Simulation summary

Within ωB97M-V/SMD//B3LYP-D4, the intermediate on the aqueous HO₂⁻ oxidation pathway for the Si-Si bond of the Si(OH)₃-SiH₂F silicon cluster (3 further explicit waters, etchant at 1 mol/L, multistep oxidation; at this point: with the bond whole) is found to have a Si(central)–Si(leaving) Wiberg index of 0.86, an IAO charge on the central Si atom of 1.47 e and a net atomic charge of the leaving Si from IAO population analysis of 0.81 e.
Within ωB97M-V/SMD//B3LYP-D4, first TS, Si-Si hydrolysis of Si(SiH₃)(OH)₂-SiH₃ (Si cluster) by H₂O, aq. (4 further explicit waters, in pure water, direct path with no adduct; at this point: Si-O forms, Si-Si breaks and H transfer) is found to have a Si(central)–Si(leaving) Wiberg index of 0.28, an IAO charge on the central Si atom of 1.42 e, a net atomic charge of the leaving Si from IAO population analysis of -0.21 e and a Si-O WBO (bond being formed) of 0.63.